Calculated properties

r2SCAN + spin-orbit coupling run on zirconium iron germanide Zr6FeGe2 in P-62m finished: orbital contribution to the Fe magnetic moment with spins oriented along the c axis = 0.042 μ_B, orbital contribution to the Fe magnetic moment with spins oriented along the a axis = 0.034 μ_B